Calculated properties

r2SCAN+rVV10 run on tetragonal PbTiO3 with Ta replacing Ti at a head-to-tail 90° (101) domain wall, charge +1, defect at (0.5, 0.5, 0.5) of the non-polar parent's cell, one defect per 89 Å² of wall finished: shortest bond length of Ta at its most favorable position at the domain wall = 1.88 Å, QTAIM (Bader) net charge of Ta at its lowest-energy position at the domain wall = 2.98 e, minimum Ta bond length in the lower-energy domain = 1.84 Å, net atomic charge of Ta from Bader analysis, preferred domain = 2.97 e